Simulation summary

Compound; System; Functional; Remark; Electronic energy of TS3 (Si–As bond cleavage and H transfer) relative to separated reactants [kJ mol⁻¹]
aqueous cleavage of the Si-As bond of SiH2(OH)-AsH2 (a cluster model of arsenic-doped silicon) by acid hydrolysis with H3O⁺; 3 further explicit waters, etchant at 1 mol/L, associative path; ωB97M-V/SMD//B3LYP-D4; "this method missed its lab check; the vibrations don't confirm a saddle; probably too high, as the hydronium must stay beside the bond"; -1.7